Calculations on a Zn atom (bonded to 4 O at 1.89 to 2.16 Å) in amorphous In-Ga-Zn oxide (In:Ga:Zn = 2:1:3) (defect-free, quenched sample 1) with HSE06 on r²SCAN geometries (remark: such values missed their lab check; a learned potential made the glass) yield a ⁶⁷Zn quadrupolar coupling constant C_Q of 34.6 MHz.
Calculations on a Zn atom (neighbours O at 1.94, 1.98 and 2.01 Å; H at 1.62 Å; nearest metal Zn at 2.88 Å; 1.62 Å from the defect) at an O vacancy holding one H (charge -1; as H on metal; the missing O was bonded to 1 In and 3 Zn; nearest metals Zn at 1.6 Å, Zn at 1.8 Å, In at 2.0 Å, Zn at 2.1 Å and Zn at 3.5 Å) in amorphous 1:1:4 indium-gallium-zinc oxide with LAK on r²SCAN geometries (remark: such values missed their lab check; a learned potential made the glass; it may ionize in a larger cell; metals trap two of the electrons, and in HSE06 such forms are almost never as stable as charge +1) yield a ⁶⁷Zn quadrupolar coupling constant C_Q of 15.4 MHz and a quadrupolar asymmetry parameter η_Q of 0.52.
With HSE06 on r²SCAN geometries, we obtain for a Zn atom (bonded to 4 O; 2.57 Å from the defect) at interstitial H (charge -1; as a hydroxyl; nearest metals Zn at 2.5 Å, Zn at 2.6 Å, Zn at 2.6 Å, In at 2.9 Å and In at 2.9 Å) in amorphous 5:1:3 indium-gallium-zinc oxide (remark: such values missed their lab check; a learned potential made the glass; metals trap two of the electrons, and in HSE06 such forms are almost never as stable as charge +1; includes a lasting rearrangement of the glass) a ⁶⁷Zn quadrupolar coupling constant C_Q of -19.6 MHz.
With r²SCAN with semicore states, we obtain for a Zn atom (bonded to 4 O at 1.87 to 2.02 Å) in non-crystalline Ga-Zn oxide of metal composition Ga:Zn = 1:1 (sample 1, generated by quenching, no defect introduced) (remark: such values missed their lab check; a learned potential made the glass) a ⁶⁷Zn quadrupolar coupling constant C_Q of -18.8 MHz.
With DFT-r2SCAN, we obtain for a Zn atom (bonded to 4 O; 2.73 Å from the defect) at interstitial H (charge +1; as a hydroxyl; nearest metals Zn at 2.5 Å, Zn at 2.7 Å, Ga at 2.8 Å, In at 2.8 Å and In at 2.9 Å) in amorphous In-Ga-Zn oxide (In:Ga:Zn = 2:2:1) (remark: such values missed their lab check; a learned potential made the glass) a ⁶⁷Zn quadrupolar coupling constant C_Q of 11.3 MHz and a quadrupolar asymmetry parameter η_Q of 0.68.
Calculations on a Zn atom (bonded to 4 O; to 5 O without the defect; 2.58 Å from the defect) at an O vacancy (charge +2; the missing O was bonded to 2 Ga and 1 Zn; nearest metals Ga at 2.3 Å, Zn at 2.6 Å, Ga at 3.0 Å, Ga at 3.4 Å and Zn at 3.4 Å) in amorphous InGaZnO4 (a-InGaZnO4) with DFT-r2SCAN (remark: such values missed their lab check; a learned potential made the glass) yield a ⁶⁷Zn quadrupolar coupling constant C_Q of 31.7 MHz and a quadrupolar asymmetry parameter η_Q of 0.57.
With HSE06 on r²SCAN geometries, we obtain for a Zn atom (bonded to 4 O; 3.90 Å from the defect) at interstitial H (charge -1; as H on metal; nearest metals Zn at 1.7 Å, Zn at 1.7 Å, In at 2.6 Å, Zn at 2.8 Å and Zn at 3.0 Å) in non-crystalline In-Zn oxide of metal composition In:Zn = 1:3 (remark: such values missed their lab check; a learned potential made the glass; usually not the lowest form at this charge; includes a lasting rearrangement of the glass) a ⁶⁷Zn quadrupolar coupling constant C_Q of 19.2 MHz.
With DFT-r2SCAN, we obtain for a Zn atom (bonded to 3 O and 1 H; to 4 O without the defect; 1.99 Å from the defect) at an O vacancy holding one H (charge +1; as H on metal; the missing O was bonded to 2 In and 2 Zn; nearest metals Zn at 2.0 Å, In at 2.2 Å, Zn at 2.2 Å, In at 2.3 Å and Ga at 3.7 Å) in amorphous 5:1:6 indium-gallium-zinc oxide (remark: such values missed their lab check; a learned potential made the glass; the sign means little, as η is near 1) a ⁶⁷Zn quadrupolar coupling constant C_Q of -40.6 MHz and a quadrupolar asymmetry parameter η_Q of 0.98.
Calculations on a Zn atom (bonded to 4 O at 1.87 to 2.16 Å) in amorphous 2:1:2 indium-gallium-zinc oxide (sample 2, generated by quenching, no defect introduced) with r²SCAN with semicore states (remark: such values missed their lab check; a learned potential made the glass) yield a ⁶⁷Zn quadrupolar coupling constant C_Q of 34.0 MHz.
With LAK on r²SCAN geometries, we obtain for a Zn atom (bonded to 4 O; 3.84 Å from the defect) at interstitial H (charge +1; as a hydroxyl; nearest metals Zn at 2.4 Å, Zn at 2.5 Å, Zn at 2.5 Å, Zn at 2.6 Å and Zn at 2.7 Å) in non-crystalline In-Zn oxide of metal composition In:Zn = 1:5 (remark: such values missed their lab check; a learned potential made the glass; includes a lasting rearrangement of the glass) a ⁶⁷Zn quadrupolar coupling constant C_Q of -16.0 MHz.
Calculations on a Zn atom (bonded to 4 O at 1.94 to 2.02 Å) in amorphous 1:2:1 indium-gallium-zinc oxide (sample 3, generated by quenching, no defect introduced) with r²SCAN with semicore states (remark: such values missed their lab check; a learned potential made the glass; the sign means little, as η is near 1) yield a ⁶⁷Zn quadrupolar coupling constant C_Q of -16.7 MHz.
Calculations on a Zn atom (bonded to 4 O; 2.76 Å from the defect) at an O vacancy (charge 0; the missing O was bonded to 1 Ga and 2 Zn; nearest metals Zn at 1.3 Å, Ga at 1.8 Å, Zn at 2.8 Å, Ga at 3.0 Å and Zn at 3.1 Å) in non-crystalline Ga-Zn oxide of metal composition Ga:Zn = 2:1 with LAK on r²SCAN geometries (remark: such values missed their lab check; a learned potential made the glass; includes a lasting rearrangement of the glass) yield a ⁶⁷Zn quadrupolar coupling constant C_Q of -33.2 MHz.
With DFT-r2SCAN, we obtain for a Zn atom (bonded to 4 O; 2.25 Å from the defect) at interstitial H (charge +1; as a hydroxyl; nearest metals Zn at 2.2 Å, Zn at 2.3 Å, In at 2.4 Å, Zn at 2.8 Å and In at 2.9 Å) in non-crystalline In-Zn oxide of metal composition In:Zn = 1:1 (remark: such values missed their lab check; a learned potential made the glass) a ⁶⁷Zn quadrupolar coupling constant C_Q of 17.8 MHz and a quadrupolar asymmetry parameter η_Q of 0.73.
With DFT-r2SCAN, we obtain for a Zn atom (bonded to 4 O; 3.57 Å from the defect) at an O vacancy (charge 0; the missing O was bonded to 1 Ga and 2 Zn; nearest metals Ga at 1.5 Å, Zn at 1.6 Å, Zn at 2.0 Å, Zn at 3.5 Å and Zn at 3.6 Å) in amorphous 1:1:2 indium-gallium-zinc oxide (remark: such values missed their lab check; a learned potential made the glass) a ⁶⁷Zn quadrupolar coupling constant C_Q of -15.4 MHz and a quadrupolar asymmetry parameter η_Q of 0.59.
With DFT-r2SCAN, we obtain for a Zn atom (bonded to 4 O; 2.93 Å from the defect) at an O vacancy (charge 0; the missing O was bonded to 2 Ga and 1 Zn; nearest metals Ga at 1.6 Å, Ga at 1.6 Å, Zn at 2.9 Å, Zn at 3.4 Å and Zn at 3.4 Å) in amorphous Ga-Zn oxide (Ga:Zn = 1:2) (remark: such values missed their lab check; a learned potential made the glass; includes a lasting rearrangement of the glass) a ⁶⁷Zn quadrupolar coupling constant C_Q of 10.6 MHz and a quadrupolar asymmetry parameter η_Q of 0.48.
Calculations on a Zn atom (bonded to 4 O at 1.90 to 2.00 Å) in amorphous 1:3:2 indium-gallium-zinc oxide (sample 1, generated by quenching, no defect introduced) with HSE06 on r²SCAN geometries (remark: such values missed their lab check; a learned potential made the glass) yield a ⁶⁷Zn quadrupolar coupling constant C_Q of -18.7 MHz.
Calculations on a Zn atom (bonded to 4 O; 3.88 Å from the defect) at interstitial H (charge -1; as H on metal; nearest metals Zn at 1.6 Å, Zn at 1.6 Å, In at 2.7 Å, Zn at 3.1 Å and Zn at 3.2 Å) in amorphous 1:3:6 indium-gallium-zinc oxide with HSE06 on r²SCAN geometries (remark: such values missed their lab check; a learned potential made the glass; usually not the lowest form at this charge; includes a lasting rearrangement of the glass) yield a ⁶⁷Zn quadrupolar coupling constant C_Q of -23.6 MHz.
Calculations on a Zn atom (neighbours O at 1.94, 2.10 and 2.13 Å; H at 1.68 Å; nearest metal Zn at 2.71 Å; 1.68 Å from the defect) at interstitial H (charge -1; as H on metal; nearest metals Zn at 1.7 Å, Zn at 2.0 Å, Zn at 2.2 Å, Zn at 3.0 Å and Ga at 3.2 Å) in non-crystalline Ga-Zn oxide of metal composition Ga:Zn = 1:5 with HSE06 on r²SCAN geometries (remark: such values missed their lab check; a learned potential made the glass; usually not the lowest form at this charge) yield a ⁶⁷Zn quadrupolar coupling constant C_Q of 24.9 MHz and a quadrupolar asymmetry parameter η_Q of 0.45.
Calculations on a Zn atom (bonded to 4 O; 3.21 Å from the defect) at an O vacancy (charge 0; the missing O was bonded to 1 In and 2 Ga; nearest metals Ga at 1.6 Å, Ga at 1.6 Å, In at 2.1 Å, Zn at 3.2 Å and In at 3.2 Å) in amorphous 2:1:1 indium-gallium-zinc oxide with HSE06 on r²SCAN geometries (remark: such values missed their lab check; a learned potential made the glass; the sign means little, as η is near 1) yield a ⁶⁷Zn quadrupolar coupling constant C_Q of -27.2 MHz.
With HSE06 on r²SCAN geometries, we obtain for a Zn atom (bonded to 4 O at 1.95 to 2.01 Å) in amorphous 4:2:3 indium-gallium-zinc oxide (sample 6, generated by quenching, no defect introduced) (remark: such values missed their lab check; a learned potential made the glass) a ⁶⁷Zn quadrupolar coupling constant C_Q of 10.9 MHz.
Calculations on a Zn atom (bonded to 4 O at 1.87 to 2.06 Å) in non-crystalline In-Zn oxide of metal composition In:Zn = 2:1 (sample 1, generated by quenching, no defect introduced) with DFT-r2SCAN (remark: such values missed their lab check; a learned potential made the glass) yield a ⁶⁷Zn quadrupolar coupling constant C_Q of -26.5 MHz and a quadrupolar asymmetry parameter η_Q of 0.39.